Simulation summary

Calculations on Be$_2$MgZnGe$_4$N$_8$ (space group Pm, monoclinic) with SevenNet-0 (machine-learned potential) yield an atomic volume of 10.6 A^3/atom.